Within linear response in PBEsol, HgInPb (P3m1) is found to have an electron-phonon coupling λ of 1.47.